ordered SrIrSi₂.₅Ge₀.₅ (Amm2)
functional: rMS-RPBEl
remark: doubtful: it includes the strain energy of another functional's geometry
E_mix (ref. SrIrGe₃ and SrIrSi₃, both I4mm): -4.657 meV/atom